First-principles data

tetragonal Pd₉MnTi₂ in No. 123, neutral Mn vacancy defect, 48-atom cell, from the pure elements by PET-OMat-S (machine-learned potential) → defect formation energy 2.03 eV
tetragonal SnZn₂SiN₄ in No. 82, neutral Sn vacancy defect, 40-atom cell, from the pure elements by PET-OMat-S+D3(BJ) (machine-learned potential) → defect formation energy 7.39 eV
natisite-type TiNa₂GeO₅, neutral Ge vacancy defect, 36-atom cell, from the pure elements by r2SCAN → defect formation energy 11.73 eV
tetragonal Sn₃Pd₁₂Nb in No. 123, neutral Sn-on-Pd antisite defect (site 2 of 5), 32-atom cell, from the pure elements by HSE06 (remark: doubtful: it includes the strain energy of another functional's geometry) → defect formation energy 2.23 eV
hexagonal MoW₃S₆Se₂ in No. 187, neutral W vacancy defect (next to 6 S), 36-atom cell, from the pure elements by HSE06 (remark: doubtful: it includes the strain energy of another functional's geometry) → defect formation energy 6.46 eV
ordered W₀.₆Mo₀.₄S₂, neutral S vacancy defect (site 4 of 5) in a sheet, 30-atom cell, from the pure elements by PET-OMat-S+D3(BJ) (machine-learned potential) → defect formation energy 3.36 eV
monoclinic Zn₅CdS₅Se in No. 8, neutral Zn vacancy defect (site 4 of 5), 36-atom cell, from the pure elements by SevenNet-l3i5 (machine-learned potential) → defect formation energy 3.65 eV
tetragonal Pd₅YCaGe₂ in No. 123, neutral Y-on-Ca antisite defect, 36-atom cell, from the pure elements by MACE-MPA-0 (machine-learned potential) → defect formation energy -1.06 eV
monoclinic Zn₃Cd₃Se₅Te in No. 8, neutral Te-on-Se antisite defect (site 2 of 5), 36-atom cell, from the pure elements by r2SCAN → defect formation energy 0.69 eV
InGa2Al3P6 in P-4m2, neutral Ga interstitial, 24-atom cell, from the pure elements by LDA (remark: doubtful: it includes the strain energy of another functional's geometry) → defect formation energy 2.79 eV
CaRu2BGe2 in P4/mmm, neutral B vacancy, 24-atom cell, from the pure elements by PBEsol → defect formation energy -0.52 eV
tetragonal In₈AgCa₂ in No. 123, neutral Ag vacancy defect, 44-atom cell, from the pure elements by rev-vdW-DF2 (remark: doubtful: it includes the strain energy of another functional's geometry) → defect formation energy 0.15 eV
monoclinic Ni₇Co₅Fe₄ in No. 10, neutral Fe vacancy defect (site 3 of 4), 32-atom cell, from the pure elements by r2SCAN+rVV10 (remark: doubtful: it includes the strain energy of another functional's geometry) → defect formation energy 2.42 eV
GaNiFe₂ inverse Heusler alloy, neutral Ni vacancy defect, 32-atom cell, from the pure elements by PBEsol → defect formation energy 1.35 eV
trigonal Cd₂MgSe₂Te in No. 156, neutral Se-on-Te antisite defect, 24-atom cell, from the pure elements by HSE06 (remark: doubtful: it includes the strain energy of another functional's geometry) → defect formation energy -0.45 eV
monoclinic MoW₃Ge₂Si₆ in No. 6, neutral Si vacancy defect (next to 1 Mo, 5 Si and 4 W), 24-atom cell, from the pure elements by r2SCAN → defect formation energy 2.82 eV